1. Cu-Al compound CuAl2 (I4/mcm), freestanding 1.12 nm (101) film, slab of 18 atomic layers cleaved to leave Al 0.34 Å above the underlying Cu plane on each face, upper face carrying an ordered array of 4.3 F adatoms per nm²: RPBE on rescaled r²SCAN geometries DOS(EF) normalised by the number of atoms in the conductor 0.331 states/(eV atom)
2. Os-Al compound Os2Al3 (I4/mmm), unsupported nanowire of diameter 0.47 nm with its axis along [100], made, 4-atom Al2Os2 repeat unit: r2SCAN (remark: the relaxation wasn't fully converged; magnetic here, unlike the bulk, perhaps spuriously) Fermi-level DOS per atom 0.523 states/(eV atom)
3. Pt-Al compound PtAl2 (Fm-3m), freestanding 0.42 nm (110) film, thickness of 2 atomic planes: PBEsol on rescaled r²SCAN geometries Fermi-level DOS per atom 0.979 states/(eV atom)
4. titanium silicide TiSi2 (Fddd), random substitution of titanium by ruthenium, c = 6.2/100 per lattice site, or 19% relative to Ti sites only: PBEsol Fermi-level DOS per atom 0.36 states/(eV atom)
5. Ni-Al compound NiAl (Pm-3m), random substitution of nickel by ruthenium, c = 2.8/100 per lattice site, or 6% relative to Ni sites only: r²SCAN on PBEsol geometries Fermi-level DOS per atom 0.42 states/(eV atom)
6. Rh (Fm-3m), randomly placed Br atoms on Rh sites, 5.8 per 100 lattice sites: LDA on PBEsol geometries Fermi-level DOS per atom 1.3 states/(eV atom)
7. Ir (Fm-3m), random substitution of iridium by palladium, c = 12.0/100 per lattice site: PBEsol Fermi-level DOS per atom 0.99 states/(eV atom)
8. Ru (P6_3/mmc), freestanding 0.68 nm (11-20) film, thickness: 5 atomic layers, adsorbate: H (ordered, top side only), coverage: 5 atoms/nm²: r2SCAN (remark: magnetic here, unlike the bulk, perhaps spuriously; functionals differ widely on its moments) DOS(EF) normalised by the number of atoms in the conductor 1.24 states/(eV atom)